{"formula": "TaCl₅ over W(110) half covered by a (2×1) O adlayer in threefold hollows", "case": "molecularly adsorbed at 0.88 per nm²", "xc": "r2SCAN+rVV10", "remark": "at best metastable, as a reacted form is lower in r2SCAN+rVV10", "shortest Cl-W bond length between adsorbate and surface [Å]": 2.60, "shortest Ta-O bond length between adsorbate and surface [Å]": 2.00, "largest change in tantalum-chlorine bond length on adsorption [Å]": 0.376}